compound, symmetry, theory, remark, energy of mixing from Pt5In and Pt5Ga in the Cmmm structure [meV/atom]
Pt10InGa, "C2/m, no. 12", rSCAN, doubtful: it includes the strain energy of another functional's geometry, 7.631